Computed values

At the PBEsol ΔSCF on r2SCAN+rVV10 geometries level, a Hf atom (in C6H16HfN2; bonded to 2 N, and to 2 O of the surface) of the adsorbed product of the step O-Hf(NEtMe)3* + H → O-Hf(NEtMe)2* + HNEtMe (earlier: Hf(NEtMe)4 binds at O-H and loses NEtMe as HNEtMe) on α-cristobalite SiO2(101) surface with 4.9 single silanol groups per nm² (coverage 0.61 per nm²) (remark: not checked against measurements; the product may have lower forms; about the mean of a spin-split line; less sure for a transition metal in a compound) shows a Hf 4f7/2 core-level shift with respect to Hf bound to 4 N in gas-phase TEMAH of 0.85 eV. At the r2SCAN+rVV10 level, a polar o-phase (Pca21) HfO2 (111) layer between two grounded V-terminated VN (111) contacts (6 cation planes thick, rock-salt VN strained to fit the film, abrupt single-domain model, polarization counted from cubic fluorite) (remark: not checked against measurements) shows a mean bulk cation–anion polar displacement along the out-of-plane direction of 0.17 Å. According to HSE06 on r2SCAN geometries, an O atom (neighbours Ga at 1.90 Å (which has 3 O), Ga at 1.92 Å (5 O), Zn at 2.04 Å (4 O); 3.08 Å from the defect) at an O vacancy holding one H (charge 0; as H on metal; the missing O was bonded to 2 Ga and 1 Zn; nearest metals Ga at 1.6 Å, Ga at 1.9 Å, Zn at 2.2 Å, Ga at 3.2 Å and Ga at 3.3 Å) in amorphous In-Ga-Zn-O (In:Ga:Zn = 1:3:2) (remark: not checked against measurements; a learned potential made the glass; this form is never the stable one in HSE06) has an isotropic component of the ¹⁷O hyperfine tensor of -48.8 MHz, a ¹⁷O hyperfine coupling A_xx (smallest-magnitude principal value) of -32.1 MHz, an intermediate-magnitude principal value of the ¹⁷O hyperfine tensor of -32.2 MHz and a principal value of A(¹⁷O) with the largest magnitude of -82.2 MHz. According to DFT-r2SCAN, B on the Ce site in ceria (CeO2) has a d_min(B–O), q = +3 of 1.44 Å, a displacement of B from the lattice site in charge state +3 of 1.01 Å, a d_min(B–O), q = -1 of 1.37 Å and a displacement of B from the lattice site in charge state -1 of 1.37 Å. According to DFT-r2SCAN, a Ga atom (neighbours O at 1.82, 1.84 and 1.90 Å; nearest metal In at 3.11 Å; 1.85 Å from the defect) with the most spin in its sphere at an O vacancy (charge +1; the missing O was bonded to 2 In and 1 Ga; nearest metals Ga at 1.9 Å, In at 2.1 Å, In at 3.0 Å, Ga at 3.7 Å and Ga at 3.7 Å) in InGaZnO4 (amorphous) (remark: not checked against measurements; a learned potential made the glass; it may ionize in a larger cell; this method's Ga and In couplings were 30 to 70% too small in two measured radicals; the isotropic part lacks core polarization; this form is never the stable one in HSE06) has an isotropic hyperfine parameter for ⁶⁹Ga of 2019 MHz, a smallest-magnitude principal component of the ⁶⁹Ga HFC tensor of 1961 MHz, an intermediate-magnitude ⁶⁹Ga A-tensor principal component of 1962 MHz and a largest-magnitude principal component of the gallium-69 hyperfine interaction of 2134 MHz. According to rev-vdW-DF2, an adlayer of CO on Sc/Si-terminated ScSi(010) (axes c < a < b) (1.16 nm² cell) (remark: not checked against measurements; the surface itself rearranges; at best metastable in rev-vdW-DF2; the program warned about an electronic state; may be far too high, as forms that rebuild the surface were set aside) has an E_ads per adsorbate at 14.6 nm⁻² (average, negative = bound) of -0.82 eV. At the PBEsol + Boltzmann transport with a constant relaxation time level, tetragonal V5Si3 (r2SCAN structure) (remark: the same calculation in r2SCAN missed its lab check on Hall coefficients for a constant mean free path; the mean Hall coefficient's sign depends on the scattering that is assumed) shows a weak-field ordinary Hall coefficient at 295 K with the magnetic field along the a axis of -1.03 ×10⁻¹⁰ m³/C, an ordinary Hall coefficient R_0 in the low-field limit (T = 295 K, H ∥ c, negative for electrons) of -2.52 ×10⁻¹⁰ m³/C and a directionally averaged low-field Hall coefficient R_0 at T = 295 K of -1.53 ×10⁻¹⁰ m³/C. At the r2SCAN+rVV10 level, a Si atom (in C3H9Si; bonded to 3 C, and to O of the surface) of the adsorbed product of the step O-H* + SiMe3(NMe2) → O-SiMe3* + HNMe2 on hydroxylated β-Ga2O3(010) (5.8 terminal OH/nm², 5.8 bridging OH/nm²) (coverage 0.73 per nm²) (remark: the product may have lower forms) shows a shortest Si–C bond length of 1.86 Å, a distance from Si to its farthest bonded C neighbor of 1.87 Å, an interatomic distance of the Si-O bond (adsorbate to substrate) of 1.66 Å and a height along the surface normal, measured from the adsorbate-free slab's topmost heavy atom of 1.1 Å. At the DFT-r2SCAN level, an O atom (bonded to 4 Zn at 1.97 to 2.08 Å) in amorphous In-Ga-Zn-O (In:Ga:Zn = 1:1:4) (defect-free, quenched sample 1) (remark: such values missed their lab check; a learned potential made the glass) shows a nuclear quadrupole coupling constant C_Q of ¹⁷O of -2.51 MHz and a quadrupolar asymmetry parameter η_Q of 0.29. At the r2SCAN-D4//PBE0-D3(BJ) level, the gas-phase reaction AuCl(CO) → AuCl + CO (remark: this method missed its lab check) shows a bond dissociation enthalpy (BDE) at 298 K of 257.6 kJ mol⁻¹. At the rev-vdW-DF2 level, SiCl2OH on the Mo/Si-terminated (110) surface of tetragonal MoSi2 (remark: some starts fell apart, so it may be short-lived) shows a shortest Si–Mo bond length between adsorbate and surface of 2.50 Å, a shortest adsorbate-surface Si-Si bond length of 2.74 Å, a shortest Cl–Mo bond length between adsorbate and surface of 2.64 Å, a r(O–H) within the adsorbate of 0.97 Å, a r(O–Si) within the adsorbate of 1.64 Å and a longest Si–Cl bond in the adsorbed species of 2.39 Å. According to rev-vdW-DF2, PF3(ads) on CoSi(100) with Co/Si termination (remark: this method missed its lab check) has an adsorbate binding energy (negative = attractive) of -1.85 eV and a formation energy relative to HF(g), PH3(g) and H2(g) of -3.25 eV. According to r2SCAN+rVV10, the band of the bend of SiH bonded to three Si (2 modes per cell) at the reacting site after the step Ge2H6(g) → Ge2H5* + H* (at neighbouring atoms of two dimers in one row (bare Si and bare Si)) on clean Si(001)-2×1 (2.4 nm² cell) (remark: not checked against measurements; this method's intensities are noisy on Si and Ge, and weak ones by twofold or more; the product may have lower forms) has an I_IR per cell (E ⊥ surface) of 0.0 km/mol. At the DFT-r2SCAN level, a complex of C on the O site and a H interstitial defect in α-Al2O3 (charge -1, C1 symmetry, local vibrational mode: the highest of 4, mainly a stretch of C-H) shows a H→D isotope shift of the defect's harmonic vibrational frequency of -861.2 cm⁻¹, a harmonic H/D frequency ratio with the defect's H replaced by D of 1.367 and a harmonic isotope shift ν(¹³C) − ν(¹²C) for substitution of the defect C atom of -8.2 cm⁻¹. According to r2SCAN+rVV10//rev-vdW-DF2, CHCCHC* → 2 CHC* on Ru(10-11) (remark: the same calculation in rev-vdW-DF2 missed its lab check) has a forward barrier E_a,fwd, referenced to the adsorbed reactant of 0.92 eV. According to HSE06 on r2SCAN+rVV10 geometries, (Y, Ta) co-doped monoclinic HfO2 (P21/c) with 6.25% Y and 6.25% Ta on the cation sites (stress-free, one quasi-random Hf28Y2Ta2O64 cell) (remark: not checked against measurements) has an energy difference from the polar Pca2_1 phase, E − E(Pca2_1) of -62.1 meV per formula unit. According to harmonic transition-state theory on rev-vdW-DF2, the reaction Ni(cyclo[CCHCHCHCH])(Cp)* → Ni(Cp)* + cyclo[CCHCHCHCH]* on Ni(111) (remark: this method missed its lab check on barriers; no saddle, and the path may rise further) has a log10 of the forward rate coefficient in s⁻¹ at 200 °C of 4.6, a log10 of the forward rate coefficient in s⁻¹ at 300 °C of 6.0, a log10 of the forward rate coefficient in s⁻¹ at 400 °C of 7.0 and a lg(k_rev/s⁻¹) at 300 °C, site-normalised, unit coverages of 11.7. According to DFT-HSE06, a H interstitial defect in C in Fd-3m, No. 227 (in the lowest form on its migration path) (remark: the same calculation in r2SCAN missed its lab check) has a relaxation volume of the defect with charge +1, electron chemical potential at the VBM of 3.5 Å3 and a relaxation volume ΔV_rel of the +1 charge state, Fermi energy at the conduction band edge of 4.3 Å3. At the RPBE on rescaled rev-vdW-DF2 geometries level, Ru substituting for one Al atom at a depth of 4.4 Å in Al/Ir-terminated IrAl(110) (remark: the same calculation in rev-vdW-DF2 missed its lab check on pure metals) shows a substitution energy of Ru for Al relative to bulk Ru and bulk Al of 3.96 eV. According to HSE06 on r2SCAN geometries, a Zn atom (neighbours O at 1.87, 1.94, 1.96 and 2.37 Å; nearest metal Zn at 2.79 Å; 2.82 Å from the defect) at interstitial H (charge +1; as a hydroxyl; nearest metals Zn at 2.4 Å, Zn at 2.4 Å, In at 2.6 Å, Zn at 2.8 Å and Zn at 2.9 Å) in amorphous In-Ga-Zn-O (In:Ga:Zn = 3:1:1) (remark: such values missed their lab check; a learned potential made the glass) has a ⁶⁷Zn quadrupolar coupling constant C_Q of 42.6 MHz and a quadrupolar asymmetry parameter η_Q of 0.39. At the r2SCAN+rVV10 level, Ba-substituted polar orthorhombic ZrO2 with Ba on 6.25% of cation sites and 3.12% of the O sites vacant to compensate it ((111) film at 0% biaxial strain, one quasi-random Zr30Ba2O62 cell) shows a Born effective charge Z* of Ba (average) of 2.85 e, a Born effective charge Z* of Zr (average) of 5.33 e and a Born effective charge Z* of O (average) of -2.67 e. According to DFT-HSE06, Cu on the Si site in 4H-SiC (4H polytype, charge 0, spin 3/2, on the hexagonal site of Si, about C3v symmetry, nucleus: Cu with 4 C at 2.01 to 2.02 Å, part of the defect and with the most spin) (remark: transition-metal guests' couplings missed their lab check; the orbital term is left out, and may be large) has a dipolar ⁶³Cu hyperfine coupling A_dip (A∥ = A_iso + 2A_dip) of 0.24 MHz. At the HSE06 (relaxed in HSE06) level, one N atom replacing one O atom in amorphous In-Ga-Zn oxide (In:Ga:Zn atomic ratio 5:1:3) (at an O site originally bonded to Ga at 1.85 Å, Zn at 1.94 Å, Zn at 1.95 Å) (remark: a learned potential made the glass; not checked against measurements, and a related check on crystals missed; one site in one model) shows an effective correlation energy U of -0.03 eV. According to DFT-r2SCAN, a complex of a missing O atom and a H interstitial defect in wurtzite ZnO (charge +1, C3v symmetry) (remark: the H fills the vacancy) has an average distance between the defect H and its 3 neighbouring Zn atoms in a supercell of 72 lattice sites sampled at a single k-point of 1.914 Å and a total spin moment m_spin of 0 μB.